CsAlHf2S5O (Amm2) | DFT-PBE | harmonic average of the effective mass of holes over crystal directions: 0.880 m_0
CuInPI (I212121), +3% shear strain between [010] and [001] | revPBE (remark: doubtful: the differences between the cells may be largely numerical noise or rounding) | harmonic average of the effective mass of holes over crystal directions: 0.214 m_0
Sr2AlSbO6 (Fm-3m) | DFT (r2SCAN) (remark: doubtful) | harmonic average of the effective mass of holes over crystal directions: 0.955 m_0
KHgBr3 (R-3c) | DFT-PBE (remark: doubtful) | harmonic average of the effective mass of holes over crystal directions: 0.666 m_0
Sr2HfSnO6 (I4/m) | mBJ (remark: doubtful) | harmonic average of the effective mass of holes over crystal directions: 2.574 m_0
Ag3SI (R3) | rSCAN | harmonic average of the effective mass of holes over crystal directions: 1.179 m_0
BaSrHf2O6 (P4/mmm), P = 3 GPa | DFT (r2SCAN) (remark: doubtful) | harmonic average of the effective mass of holes over crystal directions: 1.244 m_0
Hf3Zr2S10, two-dimensional crystal, ε = +1.5% along the shortest lattice translation, zero transverse strain | DFT-PBEsol | harmonic average of the effective mass of holes over crystal directions: 0.242 m_0 | strain-induced change in total energy: 1.986 meV/atom | uniaxial membrane stress (negative in compression): 1.183 N/m
Li2TaNbO6 (R-3), shear strain of +3% between the [11-20] and [1-100] directions | DFT-PBE (remark: doubtful) | harmonic average of the effective mass of holes over crystal directions: 1.792 m_0
SnSi4C5 (I-4m2) | GFN1-xTB (tight binding) | harmonic average of the effective mass of holes over crystal directions: 0.791 m_0 | arithmetic mean of the Voigt and Reuss shear moduli: 119.7 GPa | Hill-averaged Young's modulus: 298.4 GPa | elastic stiffness c11: 409.0 GPa | elastic stiffness c12: 57.37 GPa
InI, two-dimensional crystal, uniaxial strain of +1% in the sheet plane, transverse to the shortest primitive vector, no Poisson relaxation | DFT (LDA) (remark: doubtful) | harmonic average of the effective mass of holes over crystal directions: 0.224 m_0
Al4P3As (Amm2), +2% (001) biaxial strain, out-of-plane dimension fixed | GLLB-SC | harmonic average of the effective mass of holes over crystal directions: 0.346 m_0
Ba3ZrSn2O9 (Cmmm), -2.25% (001) biaxial strain, out-of-plane dimension fixed | DFT-PBE (remark: doubtful) | harmonic average of the effective mass of holes over crystal directions: 1.082 m_0 | strain-induced change in total energy: 18.07 meV/atom
GeSn2N4 (R3m) | DFT-PBEsol (remark: doubtful: the gap is so narrow that the bands may be inverted) | harmonic average of the effective mass of holes over crystal directions: 0.740 m_0
orthorhombic tridymite (SiO2) (C222_1) | DFT (r2SCAN) (remark: doubtful) | harmonic average of the effective mass of holes over crystal directions: 2.424 m_0
RbBiZr2O6 (P4/mmm) | optB88-vdW (remark: doubtful) | harmonic average of the effective mass of holes over crystal directions: 1.875 m_0
Si5GeN8 (Cc), -2.4% [100] uniaxial strain, lateral dimensions fixed | DFT (r2SCAN) | harmonic average of the effective mass of holes over crystal directions: 1.454 m_0 | tension-positive uniaxial stress: -10.00 GPa
HfZrO4 (R-3m), P = 3 GPa | AM05 | harmonic average of the effective mass of holes over crystal directions: 0.704 m_0
HfTiN2Cl2 (Pmm2) | DFT (r2SCAN) (remark: doubtful) | harmonic average of the effective mass of holes over crystal directions: 0.438 m_0
RbGaO2 (Fd-3m), biaxially strained by -1% in the (001) plane | DFT (LDA) (remark: doubtful) | harmonic average of the effective mass of holes over crystal directions: 1.931 m_0
AgInI2, sheet | LAK (remark: doubtful) | harmonic average of the effective mass of holes over crystal directions: 0.812 m_0
WMoO6 (P2_1/m) | DFT-PBE | harmonic average of the effective mass of holes over crystal directions: 1.757 m_0
SnSiO4 (P2_1) | DFT-PBEsol | harmonic average of the effective mass of holes over crystal directions: 4.427 m_0
Al2B4N3P3 (Amm2) | rev-vdW-DF2 | harmonic average of the effective mass of holes over crystal directions: 0.602 m_0